Simulation summary

Bi4MnFe3O12 (P1) by HSE06 => mass density 7.66 g/cm³, energy above the lowest-energy combination of other phases 27 meV/atom
cadmium silicon phosphide (I-42d) by r²SCAN => mass density 3.96 g/cm³, energy above the lowest-energy combination of other phases -114 meV/atom, E_coh 3.42 eV per atom; vs measured: density 4 g/cm³ (chalcopyrite)
YInO3 (Pnma) by r²SCAN => mass density 6.47 g/cm³, energy above the lowest-energy combination of other phases 44 meV/atom, E_coh 5.83 eV per atom
C1 La4 S3 (P2/c) by r²SCAN+rVV10 => mass density 5.65 g/cm³, energy above the lowest-energy combination of other phases 4 meV/atom, E_coh 6.15 eV per atom, electronic density of states at the Fermi level N(E_F) 0.38 per eV per atom
Nb3Tc2 (I4/mmm) by r²SCAN+rVV10 => mass density 9.66 g/cm³, energy above the lowest-energy combination of other phases 0 meV/atom, E_coh 7.08 eV per atom, electronic density of states at the Fermi level N(E_F) 0.41 per eV per atom
Fe2 K3 Na1 O8 (P-3m1) by r²SCAN => mass density 2.92 g/cm³, energy above the lowest-energy combination of other phases -7 meV/atom, E_coh 4.09 eV per atom
Mn1 Sn1 (P6/mmm) by r²SCAN => mass density 7.18 g/cm³, energy above the lowest-energy combination of other phases 10 meV/atom, E_coh 3.29 eV per atom, electronic density of states at the Fermi level N(E_F) 0.41 per eV per atom
Ni1 Sb1 Sn1 (P21/c) by r²SCAN => mass density 8.02 g/cm³, energy above the lowest-energy combination of other phases 32 meV/atom, E_coh 3.63 eV per atom, electronic density of states at the Fermi level N(E_F) 0.29 per eV per atom
NaBaPS4 (P21/m) by r²SCAN+rVV10 => mass density 2.88 g/cm³, energy above the lowest-energy combination of other phases 30 meV/atom, E_coh 4.06 eV per atom
Ca5 Co3 O16 Si4 (P-1) by r²SCAN+U => mass density 3.51 g/cm³, energy above the lowest-energy combination of other phases -6 meV/atom
zirconium tin carbide MAX phase by r²SCAN => mass density 7.19 g/cm³, energy above the lowest-energy combination of other phases -18 meV/atom, electronic density of states at the Fermi level N(E_F) 0.39 per eV per atom; vs measured: density 7.16 g/cm³
Nd6 O12 Sb1 (R-3) by r²SCAN => mass density 6.74 g/cm³, energy above the lowest-energy combination of other phases 35 meV/atom, electronic density of states at the Fermi level N(E_F) 0.42 per eV per atom
Cr1 In4 (Im-3m) by r²SCAN => mass density 6.72 g/cm³, E_coh 2.61 eV per atom, electronic density of states at the Fermi level N(E_F) 0.44 per eV per atom
C1 Cr1 V1 (P21212) by r²SCAN => mass density 6.21 g/cm³, energy above the lowest-energy combination of other phases 128 meV/atom, E_coh 5.53 eV per atom, electronic density of states at the Fermi level N(E_F) 0.59 per eV per atom
Cu2 Ga2 S1 Te3 (C2) by r²SCAN+rVV10 => mass density 5.76 g/cm³, energy above the lowest-energy combination of other phases 29 meV/atom, E_coh 3.50 eV per atom
rock-salt ScSb (Fm-3m) by rev-vdW-DF2 => mass density 5.54 g/cm³, energy above the lowest-energy combination of other phases -158 meV/atom, electronic density of states at the Fermi level N(E_F) 0.18 per eV per atom
ScAsS (P4/nmm) by r²SCAN+rVV10 => mass density 4.67 g/cm³, energy above the lowest-energy combination of other phases 31 meV/atom, E_coh 5.01 eV per atom, electronic density of states at the Fermi level N(E_F) 0.08 per eV per atom
Mn2FeSbO6 (R3) by r²SCAN+U => mass density 5.58 g/cm³, energy above the lowest-energy combination of other phases -17 meV/atom; vs measured: Mn2FeSbO6 (ilmenite type, R-3): density 5.63 g/cm³
La4 O4 Se3 (Amm2) by r²SCAN => mass density 6.10 g/cm³, energy above the lowest-energy combination of other phases -37 meV/atom, E_coh 6.28 eV per atom; vs measured: density 6.19 g/cm³ (single crystal, directly measured density)
L12 PdCu3 (Pm-3m) by r²SCAN => mass density 9.96 g/cm³, energy above the lowest-energy combination of other phases -11 meV/atom, E_coh 4.04 eV per atom, electronic density of states at the Fermi level N(E_F) 0.37 per eV per atom
Mn5 O13 Sr5 (P4/m) by r²SCAN => mass density 5.44 g/cm³, energy above the lowest-energy combination of other phases 8 meV/atom, E_coh 5.31 eV per atom
CuCdF4 (I4/mcm) by r²SCAN => mass density 5.73 g/cm³, energy above the lowest-energy combination of other phases -11 meV/atom, E_coh 3.59 eV per atom
wurtzite mercury selenide by PBEsol => mass density 8.04 g/cm³, energy above the lowest-energy combination of other phases 6 meV/atom, electronic density of states at the Fermi level N(E_F) 0.01 per eV per atom; vs measured: HgSe (F-43m): density 8.25 g/cm³ (300 K)
Al8 Fe4 Th1 (I4/mmm) by r²SCAN => mass density 5.71 g/cm³, energy above the lowest-energy combination of other phases -36 meV/atom, E_coh 4.46 eV per atom, electronic density of states at the Fermi level N(E_F) 0.49 per eV per atom
B4 O14 Se1 Sr5 (P4/mnc) by r²SCAN => mass density 4.43 g/cm³, energy above the lowest-energy combination of other phases 68 meV/atom, E_coh 5.84 eV per atom
Al2 Cu2 Se1 Te3 (C2) by r²SCAN+rVV10 => mass density 5.23 g/cm³, energy above the lowest-energy combination of other phases 13 meV/atom, E_coh 3.72 eV per atom
ScZr2N3 (Immm) by r²SCAN => mass density 6.31 g/cm³, energy above the lowest-energy combination of other phases 2 meV/atom, E_coh 7.01 eV per atom, electronic density of states at the Fermi level N(E_F) 0.26 per eV per atom
Ga4 Ni1 Ru3 (Pmmm) by r²SCAN => mass density 10.12 g/cm³, energy above the lowest-energy combination of other phases 3 meV/atom, E_coh 4.75 eV per atom, electronic density of states at the Fermi level N(E_F) 0.34 per eV per atom
nickeline (nickel arsenide) (P63/mmc) by r²SCAN+rVV10 => mass density 7.97 g/cm³, energy above the lowest-energy combination of other phases 6 meV/atom, E_coh 4.29 eV per atom, electronic density of states at the Fermi level N(E_F) 0.46 per eV per atom; vs measured: density 8 g/cm³ (niccolite)
Ga3 O1 Sr6 (Cmc21) by r²SCAN => mass density 3.57 g/cm³, energy above the lowest-energy combination of other phases 112 meV/atom, E_coh 3.01 eV per atom, electronic density of states at the Fermi level N(E_F) 0.34 per eV per atom
Ca2 Ir1 O6 Ru1 (P21/c) by r²SCAN => mass density 6.85 g/cm³, energy above the lowest-energy combination of other phases 13 meV/atom, E_coh 5.44 eV per atom, electronic density of states at the Fermi level N(E_F) 0.05 per eV per atom
Ba4 C4 F2 Mg1 N8 (P21/c) by r²SCAN => mass density 4.47 g/cm³, energy above the lowest-energy combination of other phases -26 meV/atom, E_coh 5.67 eV per atom